Crystal & Symmetry & Case & Theory & Remark & Result \\
\hline
Ni5Si2 & P2/m & Au substituting for Ni (11-fold site), 1 in 20 & HISS & - & density of states N(E) averaged over approximately E$_{F}$ ± 0.4 eV 0.241 states/eV per atom \\
Sc2PdZn5 & P21/m & - & DFT (r2SCAN) & - & density of states N(E) averaged over approximately E$_{F}$ ± 0.4 eV 0.431 states/eV per atom \\
NiAs-type AlAs & P6$_{3}$/mmc & substitutional sulfur impurity at the arsenic site (SAs), dopant: S, 5.56% & revTPSS & doubtful & density of states N(E) averaged over approximately E$_{F}$ ± 0.4 eV 0.141 states/eV per atom \\
MnCo$_{3}$Ga$_{2}$ & P-3m1 & - & DFT (r2SCAN) & - & density of states N(E) averaged over approximately E$_{F}$ ± 0.4 eV 0.644 states/eV per atom; degree of spin polarisation around E$_{F}$ 13.85 %; max. atomic spin moment m$_{s}$ 3.235 Bohr magnetons \\
ScHf$_{2}$Pt$_{2}$ & P4/mbm & neutral hafnium on the scandium site (HfSc), 30-atom supercell & DFT (LDA) & - & density of states N(E) averaged over approximately E$_{F}$ ± 0.4 eV 0.949 states/eV per atom \\
Ti$_{12}$Zn$_{11}$CoN$_{4}$ & R-3m & - & hybrid DFT (HSE06) & - & density of states N(E) averaged over approximately E$_{F}$ ± 0.4 eV 0.532 states/eV per atom \\
Sc2CoAl3 & P63/mmc & neutral Co-on-Sc antisite, 36-atom cell & HSE12s & doubtful: the cells may be in different spin or electronic states, so their differences needn't come from the stated change & density of states N(E) averaged over approximately E$_{F}$ ± 0.4 eV 0.426 states/eV per atom \\
Ti$_{4}$GeN$_{3}$ & P6$_{3}$/mmc & - & DFT-PBEsol & - & density of states N(E) averaged over approximately E$_{F}$ ± 0.4 eV 0.452 states/eV per atom; Hill-averaged shear modulus G$_{H}$ 141.2 GPa; Hill Young's modulus E$_{H}$ 350.7 GPa; elastic stiffness coefficient c$_{11}$ 402.1 GPa; elastic stiffness coefficient c$_{12}$ 141.1 GPa; elastic stiffness coefficient c$_{13}$ 141.2 GPa \\
LaRh$_{2}$B$_{2}$N & I4/mmm & substitutional chlorine impurity at the nitrogen site (ClN), sublattice concentration 1/5 & MS-PBEl & - & density of states N(E) averaged over approximately E$_{F}$ ± 0.4 eV 0.232 states/eV per atom \\
Nb2Mn3Ge & R-3m & - & DFT (r2SCAN) & - & density of states N(E) averaged over approximately E$_{F}$ ± 0.4 eV 0.790 states/eV per atom; degree of spin polarisation around E$_{F}$ 1.79 %; max. atomic spin moment m$_{s}$ 2.235 Bohr magnetons \\
Ba$_{2}$Au$_{4}$Sn$_{3}$Sb & C222 & substitutional potassium impurity at the barium site (KBa), sublattice concentration 1/6 & hybrid DFT (HSE06) & - & density of states N(E) averaged over approximately E$_{F}$ ± 0.4 eV 0.401 states/eV per atom \\
AgSi$_{2}$Bi$_{2}$As & Cc & - & OFR2 & - & density of states N(E) averaged over approximately E$_{F}$ ± 0.4 eV 0.254 states/eV per atom \\
TaWSSe$_{3}$ & P-6m2 & substitutional bismuth impurity at the tantalum site (BiTa), sublattice concentration 1/6 & optPBE-vdW & - & density of states N(E) averaged over approximately E$_{F}$ ± 0.4 eV 0.357 states/eV per atom \\
Pd$_{9}$CuBi$_{2}$ & P4/mmm & substitutional indium impurity at the palladium site (InPd) (site 4 of 4), sublattice concentration 1/18 & WC & - & density of states N(E) averaged over approximately E$_{F}$ ± 0.4 eV 0.433 states/eV per atom \\
PdNiSb & F-43m & Si substituting for Sb, 1 in 8 & optB86b-vdW & - & density of states N(E) averaged over approximately E$_{F}$ ± 0.4 eV 0.679 states/eV per atom \\
Sr$_{2}$Rh$_{4}$AgSb$_{3}$ & P-4m2 & substitutional palladium impurity at the rhodium site (PdRh) (site 1 of 3), sublattice concentration 1/16 & hybrid DFT (HSE06) & - & density of states N(E) averaged over approximately E$_{F}$ ± 0.4 eV 0.520 states/eV per atom \\